We ran PBE0-D3(BJ) on the gas-phase reaction BH2Br → BHBr + H and found that its d(B-H) to the leaving ligand in the reactant is 1.188 Å, its total WMBO to the leaving ligand is 0.97, its relaxed force constant of the cleaved bond, before cleavage is 390 N/m, its QTAIM charge of the leaving ligand in the reactant is -0.62 e and its unrelaxed electronic dissociation energy is 443 kJ/mol. When the gas-phase reaction BHBr2 → BBr2 + H is calculated with PBE0-D3(BJ), the d(B-H) to the leaving ligand in the reactant is 1.185 Å, the total WMBO to the leaving ligand is 0.95, the relaxed force constant of the cleaved bond, before cleavage is 397 N/m, the QTAIM charge of the leaving ligand in the reactant is -0.60 e and the unrelaxed electronic dissociation energy is 437 kJ/mol.